First-principles data

PuICl in P3m1 by r²SCAN+rVV10 → layer net moment 6 μB per formula unit, layer thickness between outermost nuclei 3.65 Å, layer strain when freed -0.5 %, layer spacing in the crystal 6.71 Å, shortest contact between layers 3.91 Å